isolated Ni⁰–Rb⁰ atom pair, lowest electronic state found, positive if the Rb end is positive | scalar-relativistic r2SCAN | dipole moment at a separation of 2 Å 6.08 D | dipole moment at a separation of 2.2 Å 6.42 D | dipole moment at a separation of 2.4 Å 6.82 D
gaseous AlH3(SMe2) | PBE0-D3(BJ) | dipole moment μ 4.70 D | highest occupied molecular orbital (HOMO) energy -7.59 eV | computed ε_LUMO − ε_HOMO 7.17 eV | ZPE correction to the electronic energy 255.9 kJ/mol | standard entropy S° at 298 K 358 J/(mol K) | harmonic ν̃ of the most intense IR band 729 cm-1
gaseous GeF4(PMe3) | PBE0-D3(BJ) | dipole moment μ 8.55 D | highest occupied molecular orbital (HOMO) energy -8.27 eV | computed ε_LUMO − ε_HOMO 7.60 eV | ZPE correction to the electronic energy 325.8 kJ/mol | standard entropy S° at 298 K 469 J/(mol K) | harmonic ν̃ of the most intense IR band 681 cm-1
isolated Ti⁰–Ta⁰ atom pair, lowest electronic state found, positive if the Ta end is positive | scalar-relativistic r2SCAN | dipole moment at a separation of 0.7 Å -1.35 D | dipole moment at a separation of 0.8 Å -0.30 D | dipole moment at a separation of 0.9 Å -0.18 D | dipole moment at a separation of 1 Å 0.04 D | dipole moment at a separation of 1.1 Å 0.03 D | dipole moment at a separation of 1.2 Å -0.31 D
gaseous SiMe2(OSiMe3)2, name: octamethyltrisiloxane | ωB97M-V without VV10//ωB97X-D3(BJ) | molecular dipole moment 0.19 D | electronic contribution to the mean static polarizability 25.9 Å³
gaseous GeHCl, name: chlorogermylene | ωB97M-V without VV10//ωB97X-D3(BJ) | molecular dipole moment 1.96 D
isolated B⁰–Cl⁰ atom pair, lowest electronic state found, positive if the Cl end is positive | scalar-relativistic r2SCAN | dipole moment at a separation of 1.3 Å 4.13 D | dipole moment at a separation of 1.4 Å 3.67 D
gaseous Al2(C12H18N2O2)(Me)4 (C12H18N2O2 has SMILES CC([O-])=CC(C)=NCCN=C(C)C=C(C)[O-]), from the crystal with space group P-1, 1 formula unit per primitive cell | rev-vdW-DF2 | molecular dipole moment 0.00 D | smallest harmonic vibrational wavenumber ν̃_min 9 cm-1 | mean Al-O bond length 1.822 Å | mean Al-N bond length 1.953 Å | mean Al-C bond length 1.974 Å
gaseous Ru(SiH3)(acac)(CO)2, acac: acetylacetonate | ωB97X-D3(BJ) | molecular dipole moment 3.97 D
gaseous GaFI2, name: fluorodiiodogallium | ωB97M-V without VV10//ωB97X-D3(BJ) | molecular dipole moment 1.66 D
gaseous [Sc(vinyl)3]2 | PBE0-D3(BJ) | dipole moment μ 0.63 D | highest occupied molecular orbital (HOMO) energy -6.45 eV | computed ε_LUMO − ε_HOMO 4.71 eV | ZPE correction to the electronic energy 648.6 kJ/mol | standard entropy S° at 298 K 611 J/(mol K) | harmonic ν̃ of the most intense IR band 544 cm-1
gaseous Ir(cod)Cp, cod: 1,5-cyclooctadiene | PBE0-D3(BJ) | permanent dipole moment 0.90 D | highest occupied molecular orbital energy -5.67 eV | computed HOMO–LUMO separation 5.48 eV | zero-point correction 703.4 kJ/mol | standard entropy S° at 298 K 456 J/(mol K)
gaseous Sn(NMe2) | PBE0-D3(BJ) | dipole moment μ 0.93 D | highest occupied molecular orbital (HOMO) energy -4.43 eV | computed ε_LUMO − ε_HOMO 2.36 eV | ZPE correction to the electronic energy 213.2 kJ/mol | standard entropy S° at 298 K 325 J/(mol K) | harmonic ν̃ of the most intense IR band 2979 cm-1
isolated S⁰–Se⁰ atom pair, lowest electronic state found, positive if the Se end is positive | scalar-relativistic r2SCAN | dipole moment at a separation of 0.2 Å -0.29 D | dipole moment at a separation of 0.25 Å -2.27 D | dipole moment at a separation of 0.3 Å -3.70 D | dipole moment at a separation of 0.35 Å -0.95 D | dipole moment at a separation of 0.4 Å -0.96 D | dipole moment at a separation of 0.45 Å -1.12 D
gaseous GaC2H8N, the monomer of Ga3(NMe2)3H6, from the crystal with space group P21/c, 4 formula units per primitive cell | rev-vdW-DF2 | molecular dipole moment 0.85 D | smallest harmonic vibrational wavenumber ν̃_min 175 cm-1
gaseous RhHCpI | ωB97X-D3(BJ) | molecular dipole moment 5.91 D
gaseous MoO(OSiH2OSiH2Cl)Cl3 | ωB97X-D3(BJ) | molecular dipole moment 3.30 D
gaseous [CdBr2]2 | PBE0-D3(BJ) | dipole moment μ 0.01 D | highest occupied molecular orbital (HOMO) energy -8.18 eV | computed ε_LUMO − ε_HOMO 5.59 eV | ZPE correction to the electronic energy 8.7 kJ/mol | standard entropy S° at 298 K 473 J/(mol K) | harmonic ν̃ of the most intense IR band 266 cm-1
gaseous Mg(tBu)2 | PBE0-D3(BJ) | dipole moment μ 0.01 D | highest occupied molecular orbital (HOMO) energy -5.45 eV | computed ε_LUMO − ε_HOMO 4.63 eV | ZPE correction to the electronic energy 626.5 kJ/mol | standard entropy S° at 298 K 467 J/(mol K) | harmonic ν̃ of the most intense IR band 2950 cm-1
isolated H⁰–V⁰ atom pair, lowest electronic state found, positive if the V end is positive | scalar-relativistic r2SCAN | dipole moment at a separation of 0.25 Å 0.07 D | dipole moment at a separation of 0.3 Å 0.11 D | dipole moment at a separation of 0.35 Å 0.21 D | dipole moment at a separation of 0.4 Å 0.34 D | dipole moment at a separation of 0.45 Å 0.50 D | dipole moment at a separation of 0.5 Å 0.65 D
isolated H⁰–Na⁰ atom pair, lowest electronic state found, positive if the Na end is positive | scalar-relativistic r2SCAN | dipole moment at a separation of 0.05 Å 0.18 D | dipole moment at a separation of 0.07 Å 0.37 D | dipole moment at a separation of 0.1 Å 0.70 D | dipole moment at a separation of 0.125 Å 0.96 D | dipole moment at a separation of 0.15 Å 1.18 D | dipole moment at a separation of 0.2 Å 1.44 D
gaseous Ta(iPr)Cl4, name: tetrachloro(isopropyl)tantalum | ωB97M-V without VV10//ωB97X-D3(BJ) | molecular dipole moment 2.24 D
an isolated pair of neutral He and W atoms, lowest electronic state found, positive if the W end is positive | scalar-relativistic r2SCAN | dipole moment at a separation of 0.1 Å 0.23 D | dipole moment at a separation of 0.125 Å 0.27 D | dipole moment at a separation of 0.15 Å 0.29 D | dipole moment at a separation of 0.2 Å 0.36 D | dipole moment at a separation of 0.25 Å 0.47 D | dipole moment at a separation of 0.3 Å 0.60 D
gaseous GaCl3(thf), thf: tetrahydrofuran | PBE0-D3(BJ) | dipole moment μ 6.74 D | highest occupied molecular orbital (HOMO) energy -8.57 eV | computed ε_LUMO − ε_HOMO 7.78 eV | ZPE correction to the electronic energy 324.3 kJ/mol | standard entropy S° at 298 K 462 J/(mol K) | harmonic ν̃ of the most intense IR band 888 cm-1